Computed values

crystal  case  functional  remark  (+2/+1) charge transition level above the VBM of SnO [eV]
V_O near the amorphous-Al2O3/SnO(001) interface  2.8 Å into the SnO from interface 2, site bonded to 4 Sn  r²SCAN+rVV10  one site in one model; one charge is only metastable; not converged with the cell's size; the same calculation in HSE06 missed its lab check  -0.42